Formula & Theory & Remark & W$_{sep}$ [J/m^2] & Work of adhesion (capped at twice the metal surface energy) [J/m^2] & θ$_c$ [degrees] \\
\hline
V(110) on YF3(010) (β-YF3 structure) & r2SCAN+rVV10 & this method failed a lab check: a work of adhesion's change between two substrates & 0.70 & 0.70 & 140 \\